First-principles data

Formula, Space group, Functional, Remark, Magnetization M [Bohr magnetons per atom]
La4UReRu, "Cc, #9", r2SCAN, the magnetic order is undecided, 0.00